r²SCAN+rVV10 run on silicon dangling bond back-bonded to three oxygen atoms near the interface of SiO₂ with Si₀.₇₅Ge₀.₂₅(110) coherently strained to Si, 4.3 Å into the amorphous SiO2 from interface 2, total charge 0, reaction: Si-H + HF → Si-F + H2 (remark: one path at one site in one model; the products have a lower arrangement; not checked against measurements) finished: relative energy of the final state (zero = neutral passivated site alone + HF gas) = -1.36 eV